First-principles data

Crystal	Symmetry	Method	Wavenumber of the lowest-lying optical phonon at the Brillouin zone centre (negative if imaginary) [1/cm]
Cs2CuBrCl6	I4/mmm	PBEsol	34.62